formula & space group & method & pressure derivative of the band gap [meV/GPa] & calculated bandgap volume deformation potential α$_V$ [eV] & calculated slope of the minimum direct gap vs. ln(V/V$_0$) [eV] & logarithmic volume derivative of the magnetic moment & inverse volume compressibility [GPa] \\
\hline
Ca$_5$PdO$_6$ & C2/m, no. 12 & r2SCAN & 6.6 & -0.82 & -0.82 & 0.07 & 124 \\